Computed values

single Ga atom on freestanding 1T-HfSe₂ monolayer with two Se vacancies at nearest sites on opposite faces (at its final position after adsorption) was studied in r²SCAN+rVV10 (remark: this method missed its lab check), where its out-of-plane distance from the centre plane of the sheet equals 1.55 Å.
Within r²SCAN+rVV10, one Pb adatom on free-standing monolayer 1H-MoS₂ with a 21.8° pentagon-heptagon tilt boundary containing Mo-Mo bonds (at its final position after adsorption) (remark: this method missed its lab check) is found to have an out-of-plane distance from the centre plane of the sheet of 2.79 Å.
Within r²SCAN+rVV10, one Cd atom on free-standing pristine monolayer GaS (where it lands) (remark: this method missed its lab check) is found to have an out-of-plane distance from the centre plane of the sheet of 5.41 Å.
one Re atom on free-standing monolayer 1H-MoS2 with Re in place of one Mo (saddle-point geometry for through-sheet diffusion) was studied in r²SCAN+rVV10, where its out-of-plane distance from the centre plane of the sheet equals 0.25 Å, its q_Bader(Re) equals 0.81 e, its Hirshfeld-partitioned spin magnetization on Re equals 0.00 Bohr magnetons, its total spin moment M_tot equals 0.0 Bohr magnetons, its minimum Re–S separation equals 2.31 Å and its minimum Re–Mo separation equals 2.33 Å.
one Sc atom on free-standing monolayer 1H-MoTe2 with two Te vacancies, one in each face and as close as they can be (at its deepest site) was studied in r²SCAN+rVV10 (remark: at its deepest site the atom has taken the place of one Mo, which it pushed off), where its out-of-plane distance from the centre plane of the sheet equals 0.00 Å, its q_Bader(Sc) equals 1.42 e, its Hirshfeld-partitioned spin magnetization on Sc equals 0.22 Bohr magnetons, its total spin moment M_tot equals 1 Bohr magnetons, its minimum Sc–Mo separation equals 2.66 Å and its minimum Sc–Te separation equals 3.07 Å.
one Xe atom on free-standing graphene with a six-atom hole (one ring) (in its physisorption well) was studied in r²SCAN+rVV10, where its out-of-plane distance from the sheet's midplane equals 2.49 Å, its in-plane distance from the defect centre equals 0.05 Å, its q_Bader(Xe) equals 0.01 e, its shortest distance between the guest Xe and the C atoms of the sheet equals 3.81 Å, its greatest distance by which a membrane atom is displaced equals 0.02 Å and its net spin magnetic moment μ_s equals 0.00 Bohr magnetons.
Within r²SCAN+rVV10, one rhenium atom on free-standing monolayer 1H-MoSe₂ with a vacancy of one molybdenum and all its six selenium neighbours (saddle-point geometry for through-sheet diffusion) is found to have an out-of-plane distance from the centre plane of the sheet of 0.00 Å, a q_Bader(Re) of 0.10 e, a Hirshfeld-partitioned spin magnetization on Re of 0.06 Bohr magnetons, a total spin moment M_tot of 1 Bohr magnetons, a minimum Re–Mo separation of 2.38 Å and a minimum Re–Se separation of 2.46 Å.
one Ga atom on suspended single-layer 1H-MoTe₂ containing one Mo vacancy (at its final position after adsorption) was studied in r²SCAN+rVV10 (remark: this method missed its lab check), where its out-of-plane distance from the centre plane of the sheet equals 3.68 Å.
Within r²SCAN+rVV10, one Na atom adsorbed on 2% biaxially tensile-strained free-standing pristine monolayer 1H-WSe₂ (at its final position after adsorption) (remark: this method missed its lab check) is found to have an out-of-plane distance from the centre plane of the sheet of 3.70 Å.
one S atom on free-standing graphene with a 21.8° tilt boundary of pentagons and heptagons (at the transition state for passing through) was studied in r²SCAN+rVV10 (remark: bonds of the sheet break open), where its out-of-plane distance from the sheet's midplane equals 0.30 Å, its q_Bader(S) equals 0.67 e, its μ_S (PAW sphere) equals 0.00 Bohr magnetons, its shortest distance between the guest S and the C atoms of the sheet equals 1.76 Å, its greatest distance by which a membrane atom is displaced equals 1.44 Å and its deformation energy E_def of the sheet equals 11.65 eV.
Within r²SCAN+rVV10, a single Y atom on free-standing monolayer 1H-MoS₂ doped with O at both S sites of one column (at the lowest-energy site) is found to have an out-of-plane distance from the centre plane of the sheet of 2.63 Å, a q_Bader(Y) of 1.85 e, a Hirshfeld-partitioned spin magnetization on Y of 0.13 Bohr magnetons, a total spin moment M_tot of 1 Bohr magnetons, a minimum Y–O separation of 1.97 Å and a minimum Y–S separation of 2.59 Å.
Within r²SCAN+rVV10, isolated V atom on substrate-free 1H-MoTe₂ single layer with a through-thickness Te divacancy, one Te atom missing from each face at the same lateral site (saddle-point geometry for through-sheet diffusion) is found to have an out-of-plane distance from the centre plane of the sheet of 1.75 Å, a q_Bader(V) of 0.74 e, a Hirshfeld-partitioned spin magnetization on V of 2.06 Bohr magnetons, a total spin moment M_tot of 1 Bohr magnetons, a minimum V–Mo separation of 2.32 Å and a minimum V–Te separation of 2.73 Å.
isolated Cs atom on free-standing monolayer 1H-MoS₂ with one ring bounded by three vacant S columns (at its final position after adsorption) was studied in r²SCAN+rVV10 (remark: this method missed its lab check), where its out-of-plane distance from the centre plane of the sheet equals 3.73 Å.
Within r²SCAN+rVV10, one Zr atom on an ideal, vacancy-free GaSe ML membrane (freestanding) (at its final position after adsorption) (remark: this method missed its lab check; the atom pulls one of the sheet's from its place) is found to have an out-of-plane distance from the centre plane of the sheet of 2.45 Å.
Within r²SCAN+rVV10, one Sr atom on an unsupported 1H-MoS₂ monolayer in which a single Mo is replaced with Re (saddle-point geometry for through-sheet diffusion) is found to have an out-of-plane distance from the centre plane of the sheet of 0.00 Å, a q_Bader(Sr) of 1.16 e, a Hirshfeld-partitioned spin magnetization on Sr of 0.04 Bohr magnetons, a total spin moment M_tot of 1 Bohr magnetons, a minimum Sr–Re separation of 2.54 Å and a minimum Sr–S separation of 2.59 Å.
an isolated Cs atom on suspended graphene with a 555-777 reconstructed double vacancy (at its final position after adsorption) was studied in r²SCAN+rVV10 (remark: this method missed its lab check), where its out-of-plane distance from the centre plane of the sheet equals 2.82 Å.